{"formula": "Na2GeS3", "sg": "P21/c", "xc": "HSE", "theoretical bandgap energy [eV]": 3.68}
{"formula": "ThAl3", "sg": "Pm-3m", "xc": "r²SCAN", "theoretical bandgap energy [eV]": 0.00, "experimental value": "ThAl3 (P63/mmc): band gap = 0 eV (a metal, no gap)"}
{"formula": "Mg2MnNb2O8", "sg": "C2/c", "xc": "HSE", "theoretical bandgap energy [eV]": 3.99}
{"formula": "InVCl3", "sg": "P63cm", "xc": "HSE", "theoretical bandgap energy [eV]": 3.36}
{"formula": "Zn(BF4)F", "sg": "C2/c", "xc": "HSE", "theoretical bandgap energy [eV]": 7.84}
{"formula": "WGa31Sb24As8", "sg": "Cm", "xc": "HSE", "theoretical bandgap energy [eV]": 0.52}
{"formula": "CsAgS3", "sg": "C2/c", "xc": "HSE", "theoretical bandgap energy [eV]": 2.15}
{"formula": "ordered MgSe0.75S0.25", "sg": "Pmm2", "xc": "HSE", "theoretical bandgap energy [eV]": 3.68}
{"formula": "CdIn2GeN4", "sg": "Pmn21", "xc": "G0W0 with spin-orbit coupling", "theoretical bandgap energy [eV]": 1.35}
{"formula": "Sb2TeSe2", "sg": "R3m", "xc": "HSE06+D3", "theoretical bandgap energy [eV]": 0.45}
{"formula": "Li2Ni3Zn4", "sg": "P-3m1", "xc": "r²SCAN", "theoretical bandgap energy [eV]": 0.00}
{"formula": "Sr4SnN4", "sg": "P-1", "xc": "HSE", "theoretical bandgap energy [eV]": 1.68}
{"formula": "Zn16AsSe15", "sg": "Cm", "xc": "r2SCANh", "theoretical bandgap energy [eV]": 0.00}
{"formula": "In2TeS2", "sg": "I41md", "xc": "r2SCAN+rVV10", "theoretical bandgap energy [eV]": 1.99}
{"formula": "Tl3AsSe3", "sg": "R3m", "xc": "r2SCAN+rVV10", "theoretical bandgap energy [eV]": 0.74, "experimental value": "band gap = 1.3 eV"}
{"formula": "Cu16MgCd7Sn8S32", "sg": "I-42m", "xc": "r2SCANh", "theoretical bandgap energy [eV]": 1.04}